DFT results

Al₂TaO₅ (R-3m, No. 166)
functional: r2SCAN
remark: the magnetic order is undecided
highest magnetic moment on any atom: 0.13 Bohr magnetons
magnetic polarization J: 0.04 T
absolute spin polarisation at the Fermi level: 21 %
magnetic energy difference ΔE = E_other − EFM (lowest-energy other order): 1 meV per magnetic atom

Ca2Os2O7 (P3121)
functional: r2SCAN
highest magnetic moment on any atom: 1.17 Bohr magnetons
magnetic polarization J: 0.00 T

KTcO(AsO4) (C2/c)
functional: r2SCAN
highest magnetic moment on any atom: 1.37 Bohr magnetons
magnetic polarization J: 0.00 T
magnetic energy difference ΔE = E_other − EFM (lowest-energy other order): -295 meV per magnetic atom

Sr₂FeCrO₅ (Ima2, No. 46)
functional: r2SCAN+U
highest magnetic moment on any atom: 3.68 Bohr magnetons
magnetic polarization J: 0.00 T
magnetic energy difference ΔE = E_other − EFM (lowest-energy other order): -130.3 meV per magnetic atom

ScNi₅ (P6₃mc, No. 186)
functional: r2SCAN
highest magnetic moment on any atom: 0.61 Bohr magnetons
magnetic polarization J: 0.33 T
absolute spin polarisation at the Fermi level: 36 %
magnetic energy difference ΔE = E_other − EFM (lowest-energy other order): 23 meV per magnetic atom

MnIr₂B (P-6m2, No. 187)
functional: r2SCAN
highest magnetic moment on any atom: 3.92 Bohr magnetons
magnetic polarization J: 0.00 T
absolute spin polarisation at the Fermi level: 0.00 %
magnetic energy difference ΔE = E_other − EFM (lowest-energy other order): -175 meV per magnetic atom

La₂Fe₄Ge₃Si (Amm2, No. 38)
functional: r2SCAN
highest magnetic moment on any atom: 2.81 Bohr magnetons
magnetic polarization J: 0.70 T
absolute spin polarisation at the Fermi level: 40 %
magnetic energy difference ΔE = E_other − EFM (lowest-energy other order): 7 meV per magnetic atom

Ni2PtO4 (Cmmm)
functional: r2SCAN+U
highest magnetic moment on any atom: 1.69 Bohr magnetons
magnetic polarization J: 0.00 T
magnetic energy difference ΔE = E_other − EFM (lowest-energy other order): -84 meV per magnetic atom